DFT results

Formula & Space group & Functional & ΔH$_{mix}$ relative to Ga$_{4}$P$_{3}$As (Pmm2) and Ga$_{4}$N$_{3}$As (Pmm2) [meV atom⁻¹] \\
\hline
orthorhombic Ga$_{4}$PN$_{2}$As & Pmm2 & DFT (PBE) & 128.3 \\
monoclinic Ga$_{4}$P$_{2}$NAs & Pm & MACE-MPA-0 (machine-learned potential) & 58.92 \\